DFT results

According to HISS, oxygen vacancy with incorporated selenium near the interface between amorphous SiO₂ and the amorphous InGaZnO₄ beneath it (0.8 Å into the amorphous InGaZnO4 from interface 1) (remark: one site in one model; includes a wider rearrangement of the stack; the same calculation in HSE06 missed its lab check) has a (+4/+3) charge transition level above the VBM of amorphous InGaZnO₄ of 1.67 eV and a (+3/+2) charge transition level above the VBM of amorphous InGaZnO₄ of 2.04 eV.